{"formula": "a free-standing (011) film of 5 cation layers cut from polar orthorhombic (Pmn21) HfO2", "case": "indexed on a 3.4 × 5.1 × 3.8 Å cell, with 2 × (O replaced by 2 F) on each face per 43 Å² cell, faces named by its polarization as cut", "xc": "r2SCAN+rVV10", "remark": "not checked against measurements; the film left that phase as it relaxed, and what it became depends on the search", "cation interlayer distance d_1,2, counted from the positive polar face [Å]": 3.089, "cation interlayer distance d_2,3, counted from the positive polar face [Å]": 3.125, "cation interlayer distance d_3,4, counted from the positive polar face [Å]": 3.125, "cation interlayer distance d_4,5, counted from the positive polar face [Å]": 3.089}
{"formula": "self-supporting (110) sphalerite-type ZnO film (F-43m) containing 10 cation layers", "case": "2×2 slab with H2O adsorbed on both sides, 6 per 58 Å² on each, indexed to a 4.5 × 4.5 × 4.5 Å cell", "xc": "r2SCAN+rVV10", "remark": "not checked against measurements", "interlayer spacing between cation layers 1 and 2 (numbered from the surface, averaged over both faces) [Å]": 1.861, "interlayer spacing between cation layers 2 and 3 (numbered from the surface, averaged over both faces) [Å]": 1.514, "interlayer spacing between cation layers 3 and 4 (numbered from the surface, averaged over both faces) [Å]": 1.650, "interlayer spacing between cation layers 4 and 5 (numbered from the surface, averaged over both faces) [Å]": 1.580, "interlayer spacing between cation layers 5 and 6 (numbered from the surface, averaged over both faces) [Å]": 1.628}
{"formula": "unsupported 3-cation-layer slab model of the (10-10) surface of α-Ga2O3 (corundum, R-3c)", "case": "pristine surface, indexed using lattice parameters 5.0, 5.0 and 13.4 Å", "xc": "r2SCAN+rVV10", "remark": "not checked against measurements; the film left that phase as it relaxed, and what it became depends on the search", "vertical distance from cation layer 1 to cation layer 2, counted from the face where the vacuum level is higher [Å]": 1.812, "vertical distance from cation layer 2 to cation layer 3, counted from the face where the vacuum level is higher [Å]": 0.916}
{"formula": "freestanding Hf0.5Zr0.5O2 membrane with (111) faces and 5 cation layers, derived from the monoclinic P21/c polymorph", "case": "interleaved Hf and Zr planes, top and bottom surfaces each with 3 HCl adsorbed per 49 Å² cell", "xc": "r2SCAN+rVV10", "remark": "not checked against measurements", "interlayer spacing between cation layers 1 and 2 (numbered from the surface, averaged over both faces) [Å]": 2.844, "interlayer spacing between cation layers 2 and 3 (numbered from the surface, averaged over both faces) [Å]": 2.838}